Computed values

subsurface interstitial C under the TiN(100) surface, 1.4 C atoms/nm², most stable site up to 2.15 Å deep by rev-vdW-DF2 (remark: a host atom moved far off its site) → height of C above the clean surface's top atoms 0.32 Å, distance from C to the nearest N 1.33 Å, distance from C to the nearest Ti 2.16 Å, Bader charge of C -0.54 e